Simulation summary

SiH2Cl2 adsorbed at the bare (110) facet of GaP, coverage 0.80 per nm², intact; r2SCAN+rVV10 (remark: this method missed its lab check; at best metastable, as a reacted form is lower in r2SCAN+rVV10); energy of adsorption, negative when adsorption is favorable: -0.56 eV
AlI3 on Al/Sc-terminated Al3Sc(111) with 5.2 preadsorbed I atoms/nm², 1.16 nm² cell; optB88-vdW//rev-vdW-DF2 (remark: the same calculation in rev-vdW-DF2 missed its lab check on clean surfaces; an adsorbed state may be short-lived); Ead (negative = bound): -0.73 eV; adsorption energy difference from the bare surface (positive if weaker): 1.81 eV
fluorinated m-ZrO2(-111) (18.0 F/nm²) with adsorbed C2H4, coverage 0.75 per nm², intact; ωB97M-V//r2SCAN+rVV10 (remark: not checked against measurements; the surface is metastable, as it has a lower form); energy of adsorption, negative when adsorption is favorable: -0.51 eV
clean amorphous Al2O3 with adsorbed SiH2Cl2, coverage 0.90 per nm², intact; HSE06-D3//r2SCAN+rVV10 (remark: not checked against measurements; one small patch, and a learned potential made the glass; at best metastable, as a reacted form is lower in r2SCAN+rVV10); energy of adsorption, negative when adsorption is favorable: -0.73 eV